Simulation summary

Calculations on hexagonal ordered Mo0.5W0.5N [P-6m2, #187] (+0.8% biaxial strain in the (10-10) plane) with PBEsol yield a length of lattice vector c of 11.51 Å, a mass per unit volume of 12.61 g cm⁻³, an avg. NN distance r_NN of 2.159 Å, a d_min(W–first shell) of 2.143 Å, a longest center-to-vertex distance in the W coordination polyhedron of 2.196 Å and a lattice strain Δd/d_0 of the (10-10) planes of -0.527 %.
Calculations on tetragonal Y2CH2 [I-4m2, #119] with PET-OMAD-S (machine-learned potential) yield a lowest Γ-point phonon frequency excluding acoustic modes (imaginary reported as negative) of 141.6 cm-1.
With PBE, we obtain for orthorhombic Nb8C5N [Cmmm, #65] (-1.5% biaxial strain in the (010) plane) a N(E) within ~0.4 eV of E_F of 0.412 states/eV per atom.
Calculations on B2SbAs [P-4m2] with PBEsol yield a G_H of 101.7 GPa, a polycrystalline Young's modulus (Hill) of 237.9 GPa, a C11 of 266.7 GPa, a C12 of 23.73 GPa and a C13 of 67.35 GPa.
With HSE06@PBE, we obtain for orthorhombic ordered Mg0.25Cd0.375Hg0.375S [P222, #16] (on the lattice of Mg2Cd3Hg3Se8) a theoretical E_gap of 1.50 eV.
With PBEsol, we obtain for SnGe2SiO8 [Pm] (-4.5% uniaxial strain along [010], other dimensions held) a reciprocal of the direction-averaged inverse hole effective mass of 1.332 m₀ and a uniaxial stress (+ tensile, − compressive) of -26.28 GPa.
Calculations on monoclinic ordered Ta1.5Nb1.5CN2 [Pm, #6] (-1% biaxial strain in the (010) plane) with PBE yield a longest center-to-vertex distance in the Ta coordination polyhedron of 2.187 Å and a lattice strain Δd/d_0 of the (010) planes of 0.446 %.
Calculations on wurtzite HgTe with PET-OMat-S (machine-learned potential) yield a B_0 of 32 GPa. Measurements on HgTe (zincblende, F-43m) find a bulk modulus of 43 GPa.